Q: What does r2SCAN give for Zn on Ga's site next to a vacancy of O in InGaZnO4 [P2/m] (Ga and Zn ordered in rows, charge -1, on the O site with 2 Ga at 1.88 to 2.15 Å and 2 Zn at 1.97 Å)?
A: The net atomic charge from Bader analysis for one Zn atom 0.8 Å from the center of the defect is 1.05 e, the ⟨q_Bader⟩ over 2 Zn atoms at 2.1 Å from the defect centre is 0.88 e, the net atomic charge from Bader analysis for one O atom 2.2 Å from the center of the defect is -1.30 e, the net atomic charge from Bader analysis for one O atom 2.4 Å from the center of the defect is -1.28 e, the ⟨q_Bader⟩ over 2 O atoms at 2.6 Å from the defect centre is -1.29 e and the net atomic charge from Bader analysis for one Ga atom 2.7 Å from the center of the defect is 1.87 e.

Q: What does r2SCAN on r2SCAN+rVV10 geometries give for a surface Zn atom (bonded to 4 O; 1.3 Å below the adsorbate-free surface's top heavy atom; one of 2 alike) beside intact adsorbed MeOH on hydroxylated wurtzite ZnO(0001), with 5.6 bridging OH per nm² (coverage 0.92 per nm²) (remark: the slab has an unscreened polarization field; a bond of the surface opens)?
A: The Zn Bader charge (ground state) is 1.27 e, the Bader charge of Zn with the core hole (hole charge included) is 1.85 e and the spread of the Zn 2p3/2 initial-state shifts across like atoms (highest minus lowest) is 0.24 eV.